Simulation summary

formula	case	theory	remark	result
a-HfO2 with a surface OH coverage of 6.7 per nm²	reaction O-H* + Mo(NMe2)4 → O-Mo(NMe2)3* + HNMe2 (Mo(NMe2)4 = tetrakis(dimethylamido)molybdenum), 1.19 nm² surface unit cell, gas-phase pressure of 10 Pa	transition-state theory on r2SCAN+rVV10	not checked against measurements; one patch of a glass that a learned potential made; the path was followed in a higher electronic state	Arrhenius activation energy of the gaseous product's desorption step, 250 °C 0.76 eV; log10 of the frequency factor for desorption of the gaseous product in s⁻¹ at 250 °C 18.1; log10 k in s⁻¹ for the product desorption step at 250 °C 10.8
amorphous Si3N4 with 4.3 NH2 and 4.3 NH per nm², carrying the product of N-H* + Ru(dmpd)2 → N-Ru(dmpd)* + Hdmpd	reaction Ru(dmpd)* + H2 → RuH* + Hdmpd, 1.16 nm² surface unit cell, gas-phase pressure of 10 Pa	transition-state theory on optB88-vdW//r2SCAN+rVV10	not checked against measurements; its edge-sharing tetrahedra may be unusually reactive; one patch of a glass that a learned potential made; the precursor's own reaction is doubtful; the slab has a lower form	Arrhenius activation energy of the gaseous product's desorption step, 250 °C 2.38 eV; log10 k in s⁻¹ for the product desorption step at 250 °C -3.0
amorphous Al2O3 surface with 7.2 F atoms per nm²	reaction [C6H6N]H* + Ru(EtCp)2 → [C6H6N]Ru(EtCp)* + EtCpH (Ru(EtCp)2 = bis(ethylcyclopentadienyl)ruthenium) at a full inhibitor layer of aniline (bound by aniline → aniline*; 0.9 per nm²), 1.11 nm² surface unit cell, gas-phase pressure of 10 Pa	transition-state theory on rev-vdW-DF2//r2SCAN+rVV10	not checked against measurements; one patch of a glass that a learned potential made; the separated products may be too high; the slab has a lower form; with estimated vibrations	Arrhenius activation energy of the gaseous product's desorption step, 250 °C 0.99 eV; log10 k in s⁻¹ for the product desorption step at 250 °C 8.6
low-cristobalite SiO2(101) carrying 4.9 Si-H moieties per nm²	reaction Si-H* + RuCp2 → Si-Ru(C5H5)* + CpH (RuCp2 = bis(cyclopentadienyl)ruthenium), 1.63 nm² surface unit cell, gas-phase pressure of 10 Pa	transition-state theory on optB88-vdW//r2SCAN+rVV10	not checked against measurements	Arrhenius activation energy of the gaseous product's desorption step, 250 °C 0.67 eV; log10 k in s⁻¹ for the product desorption step at 250 °C 10.5